Simulation summary

1. amorphous Ga-Zn oxide (Ga:Zn = 1:2), Zn atom (bonded to 4 O; 3.97 Å from the defect) at an O vacancy holding one H (charge +1; as H on metal; the missing O was bonded to 2 Ga and 1 Zn; nearest metals Zn at 1.9 Å, Ga at 2.0 Å, Ga at 2.4 Å, Zn at 3.2 Å and Ga at 3.3 Å): HSE06 on r²SCAN geometries (remark: such values missed their lab check; a learned potential made the glass) quadrupole coupling C_Q of ⁶⁷Zn 18.9 MHz
2. amorphous InZnO_x (In/Zn = 1/3), Zn atom (bonded to 4 O at 1.95 to 2.07 Å), no defects, quench #7: LAK on r²SCAN geometries (remark: such values missed their lab check; a learned potential made the glass) quadrupole coupling C_Q of ⁶⁷Zn -20.5 MHz
3. amorphous InZnO_x (In/Zn = 2/1), Zn atom (bonded to 4 O; 3.80 Å from the defect) at interstitial H (charge -1; as H on metal; nearest metals Zn at 1.6 Å, Zn at 1.7 Å, In at 2.9 Å, In at 3.3 Å and Zn at 3.6 Å): LAK on r²SCAN geometries (remark: such values missed their lab check; a learned potential made the glass; usually not the lowest form at this charge; includes a lasting rearrangement of the glass) quadrupole coupling C_Q of ⁶⁷Zn 34.0 MHz
4. amorphous InZnO_x (In/Zn = 1/1), Zn atom (bonded to 4 O; 3.23 Å from the defect) at an O vacancy with one H 2.2 Å away (charge -1; as H on metal; the missing O was bonded to 2 In and 1 Zn; the metals nearest to the vacant site are In at 1.6 Å, In at 1.8 Å, Zn at 2.3 Å, In at 3.2 Å and In at 3.3 Å): r²SCAN (remark: such values missed their lab check; a learned potential made the glass; the structure isn't a minimum in HSE06; it may ionize in a larger cell; metals trap two of the electrons, and in HSE06 such forms are almost never as stable as charge +1) quadrupole coupling C_Q of ⁶⁷Zn 29.4 MHz, field-gradient asymmetry η 0.05
5. amorphous Ga-Zn oxide (Ga:Zn = 1:5), Zn atom (with a share of the trapped electrons; neighbours O at 2.00, 2.05 and 2.12 Å; nearest metal Zn at 2.61 Å; 1.41 Å from the defect) at an O vacancy (charge 0; the missing O was bonded to 1 Ga and 3 Zn; nearest metals Zn at 1.4 Å, Zn at 1.8 Å, Zn at 1.9 Å, Ga at 3.0 Å and Zn at 3.4 Å): LAK on r²SCAN geometries (remark: such values missed their lab check; a learned potential made the glass; includes a lasting rearrangement of the glass) quadrupole coupling C_Q of ⁶⁷Zn -14.1 MHz, field-gradient asymmetry η 0.39
6. amorphous In-Ga-Zn oxide (In:Ga:Zn = 2:1:3), Zn atom (bonded to 4 O at 1.87 to 2.30 Å), defect-free, quenched sample 5: LAK on r²SCAN geometries (remark: such values missed their lab check; a learned potential made the glass) quadrupole coupling C_Q of ⁶⁷Zn 37.8 MHz
7. amorphous InZnO_x (In/Zn = 1/2), Zn atom (bonded to 4 O; 3.80 Å from the defect) (the higher in coupling of 2 such) at an O vacancy holding one H (charge +1; as H on metal; the missing O was bonded to 2 In and 2 Zn; nearest metals Zn at 1.9 Å, In at 2.0 Å, Zn at 2.3 Å, In at 2.4 Å and Zn at 3.3 Å): r²SCAN (remark: such values missed their lab check; a learned potential made the glass) quadrupole coupling C_Q of ⁶⁷Zn 29.6 MHz, field-gradient asymmetry η 0.36
8. a-InGaZnO (In:Ga:Zn = 2:3:1), Zn atom (neighbours O at 2.02, 2.06, 2.08 and 2.18 Å; H at 1.69 Å; nearest metal In at 3.21 Å; 1.69 Å from the defect) at an O vacancy holding one H (charge -1; as H on metal; the missing O was bonded to 1 In, 1 Ga and 1 Zn; nearest metals In at 1.8 Å, Zn at 2.1 Å, Ga at 2.3 Å, In at 3.2 Å and In at 3.3 Å): r²SCAN (remark: such values missed their lab check; a learned potential made the glass; it may ionize in a larger cell; metals trap two of the electrons, and in HSE06 such forms are almost never as stable as charge +1; includes a lasting rearrangement of the glass; the sign means little, as η is near 1) quadrupole coupling C_Q of ⁶⁷Zn 17.4 MHz, field-gradient asymmetry η 0.97
9. a-InGaZnO (In:Ga:Zn = 1:3:6), Zn atom (bonded to 4 O at 1.87 to 1.99 Å), no defects, quench #8: LAK on r²SCAN geometries (remark: such values missed their lab check; a learned potential made the glass; the sign means little, as η is near 1) quadrupole coupling C_Q of ⁶⁷Zn 21.3 MHz
10. a-InGaZnO (In:Ga:Zn = 5:1:6), Zn atom (bonded to 3 O at 1.88 to 1.89 Å), no defects, quench #5: LAK on r²SCAN geometries (remark: such values missed their lab check; a learned potential made the glass) quadrupole coupling C_Q of ⁶⁷Zn 58.7 MHz
11. a-InGaZnO (In:Ga:Zn = 1:4:1), Zn atom (neighbours O at 2.00, 2.02, 2.04 and 2.17 Å; H at 1.67 Å; nearest metal Ga at 2.89 Å; 1.67 Å from the defect) at interstitial H (charge -1; as H on metal; nearest metals Zn at 1.7 Å, In at 1.8 Å, Ga at 2.8 Å, Ga at 2.9 Å and Ga at 3.4 Å): LAK on r²SCAN geometries (remark: such values missed their lab check; a learned potential made the glass; usually not the lowest form at this charge; the sign means little, as η is near 1) quadrupole coupling C_Q of ⁶⁷Zn 15.6 MHz, field-gradient asymmetry η 0.98
12. amorphous In-Zn oxide (In:Zn = 1:5), Zn atom (bonded to 5 O; to 4 O without the defect; 3.94 Å from the defect) at interstitial H (charge -1; as a hydroxyl; nearest metals Zn at 2.3 Å, Zn at 2.3 Å, Zn at 2.6 Å, In at 2.6 Å and In at 2.6 Å): HSE06 on r²SCAN geometries (remark: such values missed their lab check; a learned potential made the glass; metals trap two of the electrons, and in HSE06 such forms are almost never as stable as charge +1) quadrupole coupling C_Q of ⁶⁷Zn 24.5 MHz